Computed values

single aluminum atom on free-standing graphene with a V6 hexavacancy (one ring) by RPBE on r2SCAN+rVV10 geometries (remark: the same calculation in r2SCAN+rVV10 missed its lab check) -> E_sheet + E_free atom − E_sheet+atom at the most stable site 6.26 eV, energy of the lowest-energy site referenced to the adatom on the pristine sheet -5.61 eV